Computed values

CsNiPdF$_{5}$ (Imma) by r2SCAN+U => nearest-neighbour bond length d(Pd–F) 1.97 Å, nearest-neighbour bond length d(Ni–F) 2.00 Å, nearest-neighbour bond length d(Cs–F) 2.94 Å
KYGeS4 (P2_1, #4) by r2SCAN+rVV10 => nearest-neighbour bond length d(Ge–S) 2.18 Å, nearest-neighbour bond length d(Y–S) 2.78 Å, nearest-neighbour bond length d(K–S) 3.16 Å
RbCoF3 (Pm-3m) by r2SCAN+U => nearest-neighbour bond length d(Co–F) 2.06 Å, nearest-neighbour bond length d(Rb–F) 2.92 Å
Y$_{4}$N$_{2}$S$_{3}$ (C2/m) by DFT (r2SCAN) => nearest-neighbour bond length d(Y–N) 2.14 Å, nearest-neighbour bond length d(Y–S) 2.73 Å
LiInRh4O8 (F-43m) by DFT (r2SCAN) => nearest-neighbour bond length d(Rh–O) 2.03 Å, nearest-neighbour bond length d(In–O) 2.07 Å, nearest-neighbour bond length d(Li–O) 2.07 Å
Ge$_{2}$SiS$_{4}$ (P2$_{1}$/c) by r2SCAN+rVV10 => nearest-neighbour bond length d(Si–S) 2.10 Å, nearest-neighbour bond length d(Ge–S) 2.37 Å
Cs2PoI6 (Fm-3m) by r2SCAN+rVV10 => nearest-neighbour bond length d(Po–I) 3.00 Å, nearest-neighbour bond length d(Cs–I) 4.17 Å
BaMn(SeO$_{4}$)$_{2}$ (R$\bar{3}$) by r2SCAN+U => nearest-neighbour bond length d(Se–O) 1.65 Å, nearest-neighbour bond length d(Mn–O) 2.18 Å, nearest-neighbour bond length d(Ba–O) 2.97 Å
BaNdMn$_{2}$O$_{5}$ (P4/mmm) by r2SCAN+U => nearest-neighbour bond length d(Mn–O) 2.02 Å, nearest-neighbour bond length d(Nd–O) 2.49 Å, nearest-neighbour bond length d(Ba–O) 2.82 Å
BiMnS$_{2}$Br (C2/m) by DFT (r2SCAN) => nearest-neighbour bond length d(Mn–S) 2.52 Å, nearest-neighbour bond length d(Bi–S) 2.60 Å, nearest-neighbour bond length d(Mn–Br) 2.69 Å
Ba$_{3}$Ge$_{6}$O$_{12}$N$_{2}$ (P$\bar{3}$) by DFT (r2SCAN) => nearest-neighbour bond length d(Ge–O) 1.70 Å, nearest-neighbour bond length d(Ge–N) 1.84 Å, nearest-neighbour bond length d(Ba–O) 2.81 Å
NdEr3S6 (P21/m) by DFT (r2SCAN) => nearest-neighbour bond length d(Er–S) 2.63 Å, nearest-neighbour bond length d(Nd–S) 2.89 Å
Ca2VO4 (I-42d) by r2SCAN+U => nearest-neighbour bond length d(V–O) 1.80 Å, nearest-neighbour bond length d(Ca–O) 2.28 Å
KFeSe$_{2}$ (C2/c) by r2SCAN+rVV10 => nearest-neighbour bond length d(Fe–Se) 2.35 Å, nearest-neighbour bond length d(K–Se) 3.37 Å
SmRu$_{2}$CP (Cmcm) by DFT (r2SCAN) => nearest-neighbour bond length d(Ru–C) 1.86 Å, nearest-neighbour bond length d(Ru–P) 2.43 Å, nearest-neighbour bond length d(Sm–C) 2.66 Å
Sm$_{4}$N$_{2}$S$_{3}$ (C2/m) by DFT (r2SCAN) => nearest-neighbour bond length d(Sm–N) 2.20 Å, nearest-neighbour bond length d(Sm–S) 2.79 Å